Rb$_{4}$TiPtBr$_{12}$ (P$\bar{3}$m1), +1.6% biaxial strain in the (0001) plane by PBEsol → lattice constant a 7.375 Å, c 12.60 Å, density 4.318 g/cm3, avg. NN distance r$_{NN}$ 2.725 Å, distance from bromine to the closest atom in its first coordination shell 2.475 Å, longest Br bond length in the first coordination shell 2.506 Å